Computed values

Mobile holes (h⁺) in Zn$_{2}$Cu$_{2}$Mg$_{3}$P$_{4}$ (P-3m1, trigonal) was studied in HSE06 + spin-orbit coupling, where its highest power factor over relaxation time (300 K) equals 8.5 ×10¹⁰ W/(m K² s), its highest power factor over relaxation time (600 K) equals 17 ×10¹⁰ W/(m K² s) and its highest power factor over relaxation time (900 K) equals 22 ×10¹⁰ W/(m K² s).

Conduction electrons in hexagonal Al$_{2}$CaO$_{4}$ was studied in HSE06 + spin-orbit coupling, where its Seebeck coefficient at 900 K (doping 1e+18 per cm³) equals -531 μV/K, its Seebeck coefficient at 900 K (doping 1e+19 per cm³) equals -334 μV/K and its Seebeck coefficient at 900 K (doping 1e+20 per cm³) equals -153 μV/K.